Relaxed structures from a DFT study of an As vacancy near the interface of pseudomorphic Al0.25Ga0.75As on GaAs(001)

They can include metastable forms and reference structures, such as a clean host or a free molecule. Learned potentials proposed many of the starting structures, and made any amorphous part.

A periodic cell (Al24As191Ga168, charge -3), relaxed in HSE06:
383
Lattice="11.3359 11.3359 0 -11.3359 11.3359 0 0 0 34.0223" pbc="T T T"
As -1.409 4.245 0.684
As -4.242 7.074 0.686
As 1.42 7.076 0.687
As -7.076 9.912 0.686
As -1.41 9.908 0.688
As 4.256 9.916 0.693
As -9.914 12.746 0.684
As -4.247 12.743 0.688
As 1.428 12.74 0.693
As 7.092 12.749 0.687
As -7.08 15.58 0.688
As -1.407 15.579 0.694
As 4.265 15.582 0.688
As -4.247 18.415 0.693
As 1.426 18.415 0.688
As -1.408 21.252 0.688
Ga 0.006 2.828 2.099
Ga -2.825 5.659 2.102
Ga 2.838 5.662 2.103
Ga -5.66 8.494 2.1
Ga 0.006 8.494 2.105
Ga 5.672 8.498 2.106
Ga -8.497 11.331 2.098
Ga -2.828 11.327 2.102
Ga 2.841 11.329 2.112
Ga 8.508 11.332 2.102
Ga -5.664 14.164 2.102
Ga 0.009 14.161 2.106
Ga 5.677 14.164 2.105
Ga -2.828 16.999 2.106
Ga 2.843 16.998 2.102
Ga 0.006 19.834 2.102
As -1.412 1.414 3.527
As -4.246 4.248 3.529
As 1.419 4.248 3.527
As -7.079 7.081 3.527
As -1.413 7.08 3.529
As 4.253 7.081 3.529
As -9.915 9.917 3.526
As -4.248 9.914 3.527
As 1.419 9.914 3.531
As 7.088 9.918 3.528
As -7.082 12.749 3.526
As -1.413 12.746 3.527
As 4.257 12.75 3.531
As -4.249 15.583 3.527
As 1.423 15.584 3.527
As -1.412 18.418 3.527
Ga -2.83 2.831 4.944
Ga -5.664 5.665 4.944
Ga 0.003 5.664 4.945
Ga -8.499 8.5 4.94
Ga -2.831 8.498 4.943
Ga 2.836 8.498 4.946
Ga -11.333 11.334 4.942
Ga -5.666 11.333 4.941
Ga 0.002 11.332 4.946
Ga 5.672 11.334 4.947
Ga -8.5 14.167 4.941
Ga -2.832 14.167 4.941
Ga 2.838 14.168 4.945
Ga -5.666 17.001 4.944
Ga 0.004 17.001 4.942
Ga -2.831 19.836 4.943
As 1.417 1.417 6.365
As -1.417 4.251 6.367
As 4.25 4.251 6.364
As -4.251 7.085 6.366
As 1.416 7.084 6.367
As 7.085 7.085 6.364
As -7.086 9.919 6.364
As -1.418 9.918 6.366
As 4.251 9.919 6.367
As 9.919 9.92 6.364
As -4.252 12.753 6.362
As 1.417 12.753 6.365
As 7.086 12.754 6.367
As -1.417 15.587 6.363
As 4.252 15.588 6.366
As 1.418 18.422 6.363
Ga 0 2.834 7.785
Ga -2.835 5.669 7.785
Ga 2.833 5.668 7.785
Ga -5.67 8.504 7.783
Ga -0.002 8.502 7.785
Ga 5.668 8.502 7.785
Ga -8.503 11.337 7.784
Ga -2.837 11.337 7.782
Ga 2.833 11.337 7.785
Ga 8.502 11.337 7.785
Ga -5.67 14.17 7.783
Ga -0.001 14.172 7.782
Ga 5.668 14.171 7.785
Ga -2.835 17.005 7.783
Ga 2.833 17.007 7.782
Ga 0 19.839 7.783
As -1.42 1.421 9.204
As -4.254 4.255 9.204
As 1.413 4.254 9.204
As -7.09 7.09 9.202
As -1.421 7.088 9.204
As 4.247 7.088 9.203
As -9.923 9.923 9.202
As -4.256 9.923 9.202
As 1.412 9.922 9.203
As 7.082 9.923 9.203
As -7.089 12.757 9.202
As -1.423 12.757 9.199
As 4.248 12.758 9.203
As -4.256 15.59 9.201
As 1.413 15.593 9.199
As -1.42 18.425 9.201
Ga -0.004 0.005 10.627
Ga -2.838 2.839 10.627
Ga 2.829 2.837 10.627
Ga -5.673 5.674 10.624
Ga -0.005 5.672 10.627
Ga 5.663 5.671 10.625
Ga -8.506 8.508 10.625
Ga -2.841 8.507 10.624
Ga 2.829 8.506 10.625
Ga 8.499 8.507 10.625
Ga -5.674 11.34 10.625
Ga -0.009 11.341 10.621
Ga 5.664 11.341 10.625
Ga -2.84 14.174 10.623
Ga 2.829 14.179 10.621
Ga -0.004 17.01 10.623
As 1.41 1.424 12.043
As -1.424 4.258 12.043
As 4.244 4.257 12.042
As -4.261 7.095 12.039
As 1.41 7.092 12.042
As 7.079 7.091 12.038
As -7.094 9.928 12.041
As -1.428 9.927 12.039
As 4.244 9.926 12.039
As 9.912 9.926 12.042
As -4.259 12.761 12.04
As 1.405 12.765 12.03
As 7.078 12.76 12.042
As -1.425 15.595 12.036
As 4.242 15.597 12.039
As 1.409 18.429 12.04
Ga -0.008 2.842 13.47
Ga -2.845 5.679 13.464
Ga 2.825 5.674 13.468
Ga -5.678 8.512 13.467
Ga -0.011 8.51 13.463
Ga 5.661 8.508 13.463
Ga -8.51 11.344 13.47
Ga -2.846 11.343 13.466
Ga 2.819 11.35 13.452
Ga 8.496 11.345 13.469
Ga -5.677 14.176 13.468
Ga -0.01 14.179 13.461
Ga 5.66 14.181 13.463
Ga -2.841 17.01 13.463
Ga 2.826 17.016 13.466
Ga -0.006 19.847 13.468
As -1.428 1.428 14.883
As -4.263 4.265 14.877
As 1.406 4.261 14.883
As -7.099 7.101 14.882
As -1.431 7.098 14.877
As 4.243 7.095 14.877
As -9.93 9.932 14.883
As -4.268 9.933 14.882
As 1.404 9.938 14.867
As 7.075 9.926 14.877
As -7.097 12.765 14.883
As -1.428 12.765 14.875
As 4.23 12.767 14.866
As -4.259 15.596 14.877
As 1.405 15.598 14.875
As -1.427 18.429 14.876
Ga -0.009 0.015 16.316
Ga 2.82 2.844 16.316
Ga -2.844 2.852 16.308
Ga -5.681 5.684 16.305
Ga -0.018 5.679 16.307
Ga 5.657 5.673 16.307
Ga -8.512 8.521 16.316
Ga -2.849 8.515 16.305
Ga 2.82 8.522 16.29
Ga 8.495 8.511 16.306
Ga -5.687 11.346 16.316
Ga -0.014 11.348 16.302
Ga 5.644 11.348 16.287
Ga -2.847 14.177 16.305
Ga 2.821 14.184 16.303
Ga -0.008 17.016 16.304
As 1.401 1.433 17.728
As -1.428 4.264 17.722
As 4.24 4.266 17.719
As -4.269 7.103 17.716
As 1.402 7.115 17.693
As 7.076 7.093 17.715
As -7.113 9.947 17.738
As -1.433 9.936 17.715
As 4.241 9.928 17.707
As 9.904 9.931 17.717
As -4.269 12.769 17.72
As 1.409 12.76 17.715
As 7.048 12.768 17.689
As -1.424 15.594 17.712
As 4.234 15.604 17.715
As 1.4 18.438 17.72
Ga -2.852 5.684 19.146
Ga 2.805 5.694 19.124
Ga -5.687 8.522 19.145
Ga -0.018 8.511 19.138
Ga 5.656 8.512 19.143
Ga -2.858 11.346 19.144
Ga 2.828 11.341 19.143
Ga 8.466 11.361 19.117
Ga -0.008 14.178 19.142
Ga 5.658 14.19 19.139
Ga -2.841 17.01 19.141
Ga 2.824 17.029 19.145
Ga -0.007 2.852 19.172
Ga -8.526 11.371 19.189
Ga -5.702 14.167 19.162
Ga -0.001 19.869 19.159
As 1.401 4.319 20.536
As -1.429 7.101 20.55
As 4.243 7.09 20.545
As 7.075 9.926 20.546
As 9.84 12.78 20.516
As -7.111 7.12 20.567
As -4.283 9.946 20.566
As 1.412 9.919 20.552
As -9.977 9.975 20.595
As -7.141 12.816 20.605
As -1.425 12.758 20.554
As 4.253 12.755 20.552
As -4.262 15.596 20.551
As 1.41 15.597 20.554
As 7.065 15.602 20.55
As -1.426 18.43 20.551
Ga -2.787 2.93 22.016
Al -0.089 5.624 22.004
Al -5.674 5.693 21.961
Al 5.663 5.68 21.979
Ga -2.858 8.504 21.966
Ga 2.815 8.482 21.99
Ga 8.482 8.499 21.987
Ga -8.521 8.563 21.994
Al -0.008 11.333 21.969
Al -5.723 11.359 21.983
Al 5.685 11.353 21.985
Al 11.197 11.396 22.011
Ga -2.851 14.175 21.978
Ga 2.839 14.178 21.974
Al -0.005 17.02 21.973
Ga 2.739 2.926 22.077
As 4.27 4.314 23.399
As 1.411 7.043 23.377
As -4.23 7.059 23.39
As 7.073 7.082 23.385
As -1.416 9.913 23.38
As 4.255 9.919 23.373
As 9.86 9.9 23.397
As -7.118 9.965 23.439
Ga -9.925 12.713 23.354
As 1.416 12.749 23.379
As -4.268 12.756 23.387
As 7.122 12.751 23.376
As -1.419 15.596 23.383
As 4.264 15.591 23.381
As 1.412 18.432 23.386
As -1.224 4.068 23.472
Ga -2.72 5.56 24.688
Ga -5.665 8.499 24.772
Ga 0.006 8.465 24.786
Ga 5.663 8.503 24.814
Ga -2.842 11.33 24.791
Ga 2.842 11.329 24.802
Ga -5.702 14.174 24.805
Ga 0 14.171 24.797
Ga 5.711 14.165 24.788
Ga -2.839 17.013 24.811
Ga 2.842 17.012 24.791
Ga 0.008 19.876 24.805
Ga 2.777 5.606 24.885
Ga -8.571 11.434 24.884
Ga 8.563 11.389 24.884
As -1.207 1.509 26.023
As 1.306 4.04 26.014
As -4.186 4.229 26.193
As -1.385 7.02 26.194
As -7.062 7.07 26.217
As 4.249 7.078 26.216
As -4.24 9.9 26.217
As 1.418 9.907 26.209
As 7.083 9.924 26.214
As -1.414 12.746 26.215
As 4.269 12.749 26.208
As -4.255 15.587 26.221
As 1.42 15.59 26.215
As -1.408 18.427 26.219
As -7.045 12.758 26.288
As 1.423 21.236 26.275
Ga -2.706 2.728 27.506
Al 0.109 5.546 27.509
Ga 2.79 2.911 27.565
Al -5.621 5.633 27.589
Al 5.663 5.67 27.635
Ga -2.799 8.454 27.586
Ga 2.841 8.487 27.63
Ga 8.501 8.512 27.63
Al -5.638 11.329 27.641
Al 0.008 11.323 27.619
Al 5.681 11.329 27.633
Al 11.269 11.37 27.571
Ga -2.835 14.168 27.627
Ga 2.848 14.163 27.617
Al 0.002 17.005 27.628
Ga 2.836 19.811 27.634
As -1.383 4.226 28.985
As 1.414 7.04 29.008
As -4.233 7.063 29.028
As -7.069 9.905 29.044
As -1.405 9.896 29.031
As 4.255 9.918 29.048
As -9.912 12.742 29.003
As 1.423 12.744 29.04
As 7.126 12.753 29.008
As -7.078 15.58 29.047
As -1.409 15.583 29.048
As 4.278 15.58 29.031
As -4.245 18.415 29.049
As -1.403 21.251 29.048
As -4.225 12.739 29.066
As 1.427 18.392 29.064
Ga 0.016 2.818 30.414
Ga -2.794 5.629 30.407
Ga 2.845 5.664 30.445
Ga -5.65 8.484 30.441
Ga 0.018 8.467 30.427
Ga -8.508 11.342 30.424
Ga 8.505 11.327 30.443
Ga 5.703 14.15 30.428
Ga 5.673 8.498 30.459
Ga -2.807 11.317 30.459
Ga 2.841 11.329 30.46
Ga -5.664 14.166 30.451
Ga 0.01 14.162 30.456
Ga -2.83 17 30.461
Ga 2.854 16.98 30.457
Ga 0.004 19.832 30.453
As -1.402 1.408 31.868
As -4.233 4.245 31.862
As 1.42 4.242 31.867
As -7.066 7.07 31.879
As -1.405 7.061 31.864
As 4.259 7.077 31.885
As -9.909 9.916 31.874
As -4.241 9.906 31.878
As 1.417 9.903 31.872
As 7.088 9.918 31.885
As -7.077 12.737 31.874
As -1.397 12.738 31.889
As 4.271 12.747 31.873
As -4.245 15.58 31.887
As 1.428 15.574 31.888
As -1.405 18.409 31.889
Ga -2.821 2.823 33.273
Al -5.648 5.653 33.281
Al 0.012 5.655 33.28
Ga -8.493 8.495 33.277
Ga -2.819 8.482 33.276
Ga 2.841 8.496 33.288
Al -11.33 11.33 33.28
Al -5.661 11.327 33.282
Al 0.015 11.32 33.294
Al 5.674 11.33 33.293
Ga -8.497 14.164 33.274
Ga -2.825 14.161 33.289
Ga 2.85 14.155 33.289
Al -5.662 16.998 33.293
Al 0.01 16.994 33.294
Ga -2.829 19.833 33.288
